Simulation summary

* low-cristobalite SiO$_{2}$(101) with 4.9 single silanol groups per square nanometre, reaction O-Ni(C5H5)* + H2S → O-Ni(SH)* + CpH (co-reactant's ligand exchange; following O-H* + NiCp2 → O-Ni(C5H5)* + CpH; the grafted Ni is bonded to one O of the surface), in-plane supercell area 1.63 nm²: transition-state theory on HSE06-D3(BJ)//r2SCAN+rVV10 (remark: r2SCAN+rVV10 missed its lab check on barriers; a spin crossing wasn't calculated; its electronic state is in doubt) log10(k/s⁻¹) from the adsorbed state at 100 °C -5.5, log10(k/s⁻¹) from the adsorbed state at 200 °C -1.7, log10(k/s⁻¹) from the adsorbed state at 300 °C 0.8, log10(k/s⁻¹) from the adsorbed state at 400 °C 2.5